DFT-r2SCAN gives MgCd2STeSe in C2/c, no. 15 (remark: doubtful: the cell and its end members may not have kept one structure) a MgCd2SSe2–MgCd2STe2 mixing energy (Immm endmembers as reference) of 9.142 meV per atom.
PET-OMat-S (machine-learned potential) gives Mg2Cd4S2Te3Se in C2, no. 5 (remark: doubtful: the cell and its end members may not have kept one structure) a MgCd2SSe2–MgCd2STe2 mixing energy (Immm endmembers as reference) of 3.504 meV per atom.